Simulation summary

Compound, Symmetry, Case, Theory, E(compound) − E(competing-phase mixture) in BEEF-vdW [meV per atom]
B2 RuGa, Pm-3m, compare: mixture, BEEF-vdW against the same mixture relaxed again, 5
Sc2RuSi2, C2/m, compare: mixture, BEEF-vdW against the same mixture relaxed again, 17